Ru substituting for Sc at the Σ5 (210)[001] symmetric tilt grain boundary in L1_2-Al3Sc, one solute atom per 1.12 nm² | DFT-PBEsol (remark: not checked against measurements) | energy of the solute at its most stable segregation site minus that on a substitutional site in bulk Al3Sc -0.68 eV